With DFT-r2SCAN, we obtain for NbIr in Pmma (remark: not checked against measurements; the lattice has imaginary phonons at 295 K in one or more functionals) a ballistic conductance per unit area across the (111) plane of 0.996 ×10¹⁵ S/m² and a ballistic conductance per area, mean over all planes of 0.901 ×10¹⁵ S/m².
With DFT-HSE06, we obtain for stage-1 KC8 (r2SCAN-optimized geometry with lattice parameters a < b < c) a ballistic conductance per unit area across the (111) plane of 0.437 ×10¹⁵ S/m².
Calculations on Sc4BCl6 in Pbam, orthorhombic (r2SCAN-optimized geometry with lattice parameters c < a < b) with DFT-HSE06 yield a ballistic conductance per unit area across the (111) plane of 0.207 ×10¹⁵ S/m².
With LAK, we obtain for Li2BaSi in Pmmn, orthorhombic (crystal structure from r2SCAN, cell edges a, c, b in order of increasing length) (remark: its Fermi surface is small, so slight doping could change this greatly) a ballistic conductance per unit area across the (001) plane of 0.0110 ×10¹⁵ S/m², a ballistic conductance per unit area across the (100) plane of 0.0177 ×10¹⁵ S/m², a ballistic conductance per unit area across the (010) plane of 0.00969 ×10¹⁵ S/m², a ballistic conductance per unit area across the (110) plane of 0.0159 ×10¹⁵ S/m², a ballistic conductance per unit area across the (101) plane of 0.0164 ×10¹⁵ S/m² and a ballistic conductance per unit area across the (011) plane of 0.0123 ×10¹⁵ S/m².
With r2SCAN + spin-orbit coupling, we obtain for LuCd3 in Cmcm, orthorhombic (r2SCAN-optimized geometry with lattice parameters c < a < b) a ballistic conductance per unit area across the (001) plane of 0.574 ×10¹⁵ S/m², a ballistic conductance per unit area across the (100) plane of 0.390 ×10¹⁵ S/m², a ballistic conductance per unit area across the (010) plane of 0.447 ×10¹⁵ S/m², a ballistic conductance per unit area across the (110) plane of 0.400 ×10¹⁵ S/m², a ballistic conductance per unit area across the (101) plane of 0.537 ×10¹⁵ S/m² and a ballistic conductance per unit area across the (011) plane of 0.564 ×10¹⁵ S/m².
Calculations on LuZn2 in Imma, orthorhombic (r2SCAN-optimized geometry with lattice parameters a < b < c) with DFT-r2SCAN yield a ballistic conductance per unit area across the (001) plane of 0.450 ×10¹⁵ S/m², a ballistic conductance per unit area across the (100) plane of 0.591 ×10¹⁵ S/m², a ballistic conductance per unit area across the (010) plane of 0.531 ×10¹⁵ S/m², a ballistic conductance per unit area across the (110) plane of 0.590 ×10¹⁵ S/m², a ballistic conductance per unit area across the (101) plane of 0.572 ×10¹⁵ S/m² and a ballistic conductance per unit area across the (011) plane of 0.518 ×10¹⁵ S/m².
With DFT-HSE06, we obtain for AlB2-type MgB2 in P6/mmm (remark: not checked against measurements) a ballistic conductance per unit area across the (0001) plane of 0.706 ×10¹⁵ S/m², a ballistic conductance per unit area across the (10-10) plane of 0.784 ×10¹⁵ S/m², a ballistic conductance per unit area across the (11-20) plane of 0.782 ×10¹⁵ S/m², a ballistic conductance per unit area across the (10-11) plane of 0.767 ×10¹⁵ S/m² and a ballistic conductance per area, mean over all planes of 0.769 ×10¹⁵ S/m².
With DFT-HSE06, we obtain for C40 NbSi2 (remark: not checked against measurements) a ballistic conductance per unit area across the (0001) plane of 0.339 ×10¹⁵ S/m², a ballistic conductance per unit area across the (10-10) plane of 0.349 ×10¹⁵ S/m², a ballistic conductance per unit area across the (11-20) plane of 0.364 ×10¹⁵ S/m², a ballistic conductance per unit area across the (10-11) plane of 0.376 ×10¹⁵ S/m² and a ballistic conductance per area, mean over all planes of 0.368 ×10¹⁵ S/m².
Calculations on LiNi2Si in Fm-3m, cubic with r2SCAN + spin-orbit coupling (remark: not checked against measurements) yield a ballistic conductance per unit area across the (001) plane of 1.14 ×10¹⁵ S/m², a ballistic conductance per unit area across the (110) plane of 1.18 ×10¹⁵ S/m², a ballistic conductance per unit area across the (111) plane of 1.22 ×10¹⁵ S/m² and a ballistic conductance per area, mean over all planes of 1.18 ×10¹⁵ S/m².
With DFT-HSE06, we obtain for Nb5Ni4P4 in I4/m, tetragonal (relaxed using the r2SCAN functional) a ballistic conductance per unit area across the (001) plane of 0.342 ×10¹⁵ S/m², a ballistic conductance per unit area across the (100) plane of 0.269 ×10¹⁵ S/m², a ballistic conductance per unit area across the (110) plane of 0.276 ×10¹⁵ S/m², a ballistic conductance per unit area across the (101) plane of 0.334 ×10¹⁵ S/m² and a ballistic conductance per unit area across the (111) plane of 0.326 ×10¹⁵ S/m².
Calculations on Y4RuCd in F-43m (r2SCAN structure) with DFT-r2SCAN yield a ballistic conductance per unit area across the (001) plane of 0.117 ×10¹⁵ S/m², a ballistic conductance per unit area across the (110) plane of 0.118 ×10¹⁵ S/m² and a ballistic conductance per unit area across the (111) plane of 0.117 ×10¹⁵ S/m².
With LAK, we obtain for LiPdIn2 in Fm-3m, cubic (remark: not checked against measurements) a ballistic conductance per unit area across the (001) plane of 0.579 ×10¹⁵ S/m², a ballistic conductance per unit area across the (110) plane of 0.590 ×10¹⁵ S/m², a ballistic conductance per unit area across the (111) plane of 0.620 ×10¹⁵ S/m² and a ballistic conductance per area, mean over all planes of 0.599 ×10¹⁵ S/m².
With DFT-HSE06, we obtain for YCuAs2 in P4/nmm, tetragonal (relaxed using the r2SCAN functional) a ballistic conductance per unit area across the (001) plane of 0.0670 ×10¹⁵ S/m², a ballistic conductance per unit area across the (100) plane of 0.490 ×10¹⁵ S/m², a ballistic conductance per unit area across the (110) plane of 0.421 ×10¹⁵ S/m², a ballistic conductance per unit area across the (101) plane of 0.457 ×10¹⁵ S/m² and a ballistic conductance per unit area across the (111) plane of 0.406 ×10¹⁵ S/m².
With LAK, we obtain for AlB2-type NbB2 (remark: not checked against measurements) a ballistic conductance per unit area across the (0001) plane of 1.27 ×10¹⁵ S/m², a ballistic conductance per unit area across the (10-10) plane of 1.25 ×10¹⁵ S/m², a ballistic conductance per unit area across the (11-20) plane of 1.26 ×10¹⁵ S/m², a ballistic conductance per unit area across the (10-11) plane of 1.25 ×10¹⁵ S/m² and a ballistic conductance per area, mean over all planes of 1.26 ×10¹⁵ S/m².
Calculations on TiNiAs in Pnma (r2SCAN structure, axes b < a < c) with DFT-HSE06 yield a ballistic conductance per unit area across the (001) plane of 0.308 ×10¹⁵ S/m², a ballistic conductance per unit area across the (100) plane of 0.374 ×10¹⁵ S/m², a ballistic conductance per unit area across the (010) plane of 0.296 ×10¹⁵ S/m², a ballistic conductance per unit area across the (110) plane of 0.315 ×10¹⁵ S/m², a ballistic conductance per unit area across the (101) plane of 0.363 ×10¹⁵ S/m² and a ballistic conductance per unit area across the (011) plane of 0.294 ×10¹⁵ S/m².
With DFT-r2SCAN, we obtain for Lu3Ni8Al in P6_3/mmc, hexagonal (relaxed using the r2SCAN functional) a ballistic conductance per unit area across the (0001) plane of 0.487 ×10¹⁵ S/m², a ballistic conductance per unit area across the (10-10) plane of 0.320 ×10¹⁵ S/m², a ballistic conductance per unit area across the (11-20) plane of 0.326 ×10¹⁵ S/m² and a ballistic conductance per unit area across the (10-11) plane of 0.349 ×10¹⁵ S/m².